Simulation summary

[PBEsol] GaAlAsSb in Pmm2: ΔE_f = -0.21 eV/atom
[SCAN0] cubic InN: calculated smallest valence-to-conduction band gap at the same k-point = 1.424 eV; vs expt.: band gap 0.61 eV (zincblende, direct)